hybrid DFT (HSE06) predicts that a (010)-oriented surface of monoclinic Al₂Ga₃N₂P₃ (Cm) (5.3 Å film) has a surface energy of 0.99 J/m².
PET-OMAD-S (machine-learned potential) gives a (010)-oriented surface of monoclinic Ba₆PtS₅ (C2/m) (6.7 Å film) a surface energy of 0.72 J/m².
DFT (PBEsol) predicts that a (100)-oriented surface of monoclinic Fe₃Ir₈ (C2/m) (8.1 Å film) has a surface energy of 3.41 J/m².
DFT (PBEsol) predicts that the (100) surface of BaZnAl3 (I-4m2) (8.9 Å film) has a surface energy of 0.93 J/m².